Calculations on (VO)$_2$F$_4$·3H$_2$O (space group C2/c, no. 15) with r2SCAN+U+rVV10 yield a number of electrons in occupied 3d states per V atom of 2.9, a DOS-weighted average of E − E$_{VBM}$ over occupied V 3d states of -3.08 eV, a number of electrons in occupied 2p states per O atom of 4.8, a DOS-weighted average of E − E$_{VBM}$ over occupied O 2p states of -4.04 eV, a number of electrons in occupied 1s states per H atom of 0.3 and a DOS-weighted average of E − E$_{VBM}$ over occupied H 1s states of -7.88 eV.
Calculations on Sr2PbBiP (space group P21/m) with HSE06 yield a theoretical band gap E$_g$ of 0.4 eV.
Calculations on Ac$_4$CoBr$_5$ (space group Immm, no. 71) with r2SCAN+rVV10 yield a volume of 34 Å^3/atom.
Calculations on Tl$_2$AsCl$_5$ (space group I4mm, no. 107) with r2SCAN+rVV10 yield a thallium electric field gradient (V$_{zz}$) of -2.07 ×10²¹ V/m², a Tl quadrupolar asymmetry parameter η$_Q$ of 0.93, an arsenic electric field gradient (V$_{zz}$) of -12.3 ×10²¹ V/m², an As quadrupolar asymmetry parameter η$_Q$ of 0.00, an absolute value of the nuclear quadrupole coupling constant of arsenic of 92.2 MHz and a highest-frequency As NQR line of 46.1 MHz.
Calculations on Cs$_2$RbKV$_2$O$_7$ (space group C2/m, no. 12) with r2SCAN yield a number of electrons in occupied 3d states per V atom of 3.0, a DOS-weighted average of E − E$_{VBM}$ over occupied V 3d states of -2.48 eV, a number of electrons in occupied 2p states per O atom of 4.9 and a DOS-weighted average of E − E$_{VBM}$ over occupied O 2p states of -1.47 eV.
Calculations on Cs3IO5 (space group Cmcm) with r2SCAN yield a linear pressure coefficient of E$_g$ of 24.4 meV/GPa, a theoretical band-gap deformation potential dE_g/d ln V of -0.67 eV, a theoretical dE_g^dir/d ln V of -0.67 eV and an incompressibility K of 27.7 GPa.
Calculations on SrY$_2$PdO$_6$ (space group P2$_1$/c, no. 14) with r2SCAN yield an incompressibility of 117 GPa.
With r2SCAN, we obtain for γ-ZrNiH$_3$ a color coordinate L* of 71, a colour parameter a* of 1, a b* of 2 and a chroma in the CIE L*a*b* colour space of 2.
With HSE06, we obtain for KSH (space group P2$_1$/m, no. 11) a theoretical E$_g$^dir of 4.44 eV and a theoretical E$_g$^SOC of 4.42 eV.
With r2SCAN, we obtain for Pt$_2$CuGa (space group I4/mmm, no. 139) (remark: metallic, and in good metals electrons carry most of the heat) a bulk/shear modulus ratio of 3.16, a speed of sound (longitudinal) of 4.42 km/s, a shear wave velocity of 2.09 km/s, an average sound speed v$_{avg}$ of 2.35 km/s, a θ$_D$ of 291 K and a theoretical minimum κ$_L$ of 0.83 W/mK.
Calculations on Hf$_2$ZrCo$_4$Si$_4$ (space group Immm, no. 71) with r2SCAN yield a number of electrons in occupied 5d states per Hf atom of 3.2, an occupied Hf 5d band center relative to the Fermi level of -3.09 eV, a number of electrons in occupied 4d states per Zr atom of 3.3, an occupied Zr 4d band center relative to the Fermi level of -2.51 eV, a number of electrons in occupied 3d states per Co atom of 7.9 and an occupied Co 3d band center relative to the Fermi level of -2.00 eV.
Calculations on Mg$_2$AgIn (space group I4/mmm, no. 139) with r2SCAN yield a density of electronic states at ε$_F$ of 0.33 per eV per atom.
With r2SCAN, we obtain for NbVPd$_2$ (space group P4/mmm, no. 123) an interband contribution to ε$_2$ at 3 eV of 17 and an interband contribution to ε$_2$ at 5 eV of 10.
Calculations on Ba6Rh2Te (space group P-31m) with r2SCAN yield a (ρλ)_max (worst transport axis) of 63.0 ×10⁻¹⁶ Ω m² and a transport spin polarisation of -2 %.
With r2SCAN, we obtain for LaScW2C3 (space group Cm) a N(E$_F$) including spin-orbit coupling of 0.22 per eV per atom and a cohesive energy per atom with spin-orbit coupling (SOC) of 6.83 eV/atom.
With r2SCAN, we obtain for CaTiVIr$_2$ (space group I$\bar{4}$m2, no. 119) a ⟨q$_{Bader}$⟩(Ca) of 1.41 e, a ⟨q$_{Bader}$⟩(Ti) of 1.40 e, a ⟨q$_{Bader}$⟩(V) of 1.06 e and a ⟨q$_{Bader}$⟩(Ir) of -1.94 e.
With r2SCAN+rVV10, we obtain for K$_3$LaY$_2$Se$_6$ (space group C2/m, no. 12) an average electron effective mass of 0.59 mₑ.
Calculations on Hf$_4$CO (space group P2$_1$/c, no. 14) with r2SCAN yield a ⟨q$_{Bader}$⟩(Hf) of 0.97 e, a ⟨q$_{Bader}$⟩(C) of -2.38 e and a ⟨q$_{Bader}$⟩(O) of -1.51 e.
Calculations on Zr$_3$V$_3$N (space group Fd$\bar{3}$m, no. 227) with r2SCAN yield a magnetization of 0.009 T and a degree of spin polarisation at the Fermi energy of -35 %.
With r2SCAN, we obtain for MgIn$_2$IrO$_6$ (space group R3, no. 146) a m$_n$* parallel to the (001) plane of 4.6 mₑ.
With r2SCAN, we obtain for NiZnSn (space group P4/nmm, no. 129) a mean imaginary part of the interband dielectric function from 800 to 2500 nm of 23.
Calculations on Sc2MgInC (space group P4/mmm) with r2SCAN yield a formation energy per atom of -0.5 eV/atom.
With r2SCAN, we obtain for TmSbO4 (space group P21/c) an effective electron mass in the b direction of 0.44 mₑ, an electron effective mass at 3° from the normal to the ab plane of 0.51 mₑ and an electron effective mass along a direction 3° from [100] of 0.56 mₑ.
Calculations on Ni2Rh4IrPt (space group P4/mmm) with r2SCAN (remark: metallic, and in good metals electrons carry most of the heat) yield a bulk/shear modulus ratio of 2.00, a speed of sound (longitudinal) of 5.44 km/s, a shear wave velocity of 2.98 km/s, an average sound speed v$_{avg}$ of 3.32 km/s, a θ$_D$ of 417 K and a theoretical minimum κ$_L$ of 1.1 W/mK.
With r2SCAN+rVV10, we obtain for Bi$_2$Sn$_4$Se$_7$ (space group C2/m, no. 12) an elastic shear modulus of 19.9 GPa, a modulus of elasticity of 50.7 GPa, a lateral contraction ratio ν of 0.28, a crystallographic density D$_x$ of 6.49 g/cm³, an incompressibility K of 36.4 GPa and an elastic anisotropy index Aᵁ of 5.1. As measured, Bi2Sn4Se7 (cubic, Fm-3m) has a density of 6.581 g/cm³ (calculated from X-ray cell).
With r2SCAN+U, we obtain for Ca$_2$CrTaO$_6$ (space group I4/m, no. 87) a number of electrons in occupied 3d states per Cr atom of 4.1, a DOS-weighted average of E − E$_{VBM}$ over occupied Cr 3d states of -2.40 eV, a number of electrons in occupied 5d states per Ta atom of 2.4, a DOS-weighted average of E − E$_{VBM}$ over occupied Ta 5d states of -4.87 eV, a number of electrons in occupied 2p states per O atom of 5.1 and a DOS-weighted average of E − E$_{VBM}$ over occupied O 2p states of -3.37 eV.
With r2SCAN+rVV10 shifted to the HSE06 gap, we obtain for RbBiCuCl$_6$ (space group C2, no. 5) a theoretical absorption onset energy minus bandgap of 0.09 eV, a direct absorption onset at α = 10 μm⁻¹ of 4.54 eV, a coefficient of direct absorption for 589 nm light of 0.00 per μm and an ideal solar cell efficiency for a 0.5 μm thick absorber with direct absorption only of 5.9 %.
Calculations on La$_3$Ti$_2$O$_4$N$_3$ (space group Immm, no. 71) with r2SCAN yield a number of electrons in occupied 5d states per La atom of 1.2, a DOS-weighted average of E − E$_{VBM}$ over occupied La 5d states of -3.08 eV, a number of electrons in occupied 4f states per La atom of 0.2, a DOS-weighted average of E − E$_{VBM}$ over occupied La 4f states of -2.01 eV, a number of electrons in occupied 3d states per Ti atom of 2.1 and a DOS-weighted average of E − E$_{VBM}$ over occupied Ti 3d states of -3.39 eV.
With r2SCAN, we obtain for Ba$_2$La$_2$MgTi$_3$O$_{12}$ (space group R$\bar{3}$m, no. 166) an absolute value of the nuclear quadrupole coupling constant of lanthanum of 34.6 MHz, a highest-frequency La NQR line of 7.42 MHz, a magnesium electric field gradient (V$_{zz}$) of 0.59 ×10²¹ V/m², a Mg quadrupolar asymmetry parameter η$_Q$ of 0.00, an absolute value of the nuclear quadrupole coupling constant of magnesium of 2.85 MHz and a highest-frequency Mg NQR line of 0.855 MHz.
With r2SCAN, we obtain for YCo$_2$Ga$_3$ (space group Cmcm, no. 63) a (ρλ)_max (worst transport axis) of 24.4 ×10⁻¹⁶ Ω m².
With r2SCAN, we obtain for Hf$_2$Pt$_3$Cu (space group P4mm, no. 99) (remark: metallic, and in good metals electrons carry most of the heat) a bulk/shear modulus ratio of 2.68, a speed of sound (longitudinal) of 4.17 km/s, a shear wave velocity of 2.08 km/s, an average sound speed v$_{avg}$ of 2.34 km/s, a θ$_D$ of 272 K and a theoretical minimum κ$_L$ of 0.71 W/mK.
Calculations on Bi$_{3}$CeS$_{6}$ (space group P2$_{1}$/m, No. 11) with r2SCAN+rVV10 yield a number of electrons in occupied 3p states per S atom of 4.7 and a DOS-weighted average of E − E$_{VBM}$ over occupied S 3p states of -3.21 eV.